Formula, Symmetry, Functional, Unscreened plasma energy of the conduction electrons [eV], Minimum unscreened plasma energy over polarizations [eV], Plasmonic FOM (−Re ε/Im ε) at 633 nm, Total solar absorptance of an opaque surface [%], Visible light transmittance of a 10 nm film [%], Hyperbolic bandwidth [eV]
Au3 Mg1 Zn2, #65, DFT (r2SCAN), 7.89, 7.62, 0.75, 19, 17, 0.00